Compound	Symmetry	Method	Excess enthalpy over a mechanical mixture of Pm-3m TaCo3 and Pm-3m NbCo3 [meV per atom]
ordered Ta0.5Nb0.5Co3	P4/mmm, no. 123	RPA@r2SCAN	9.674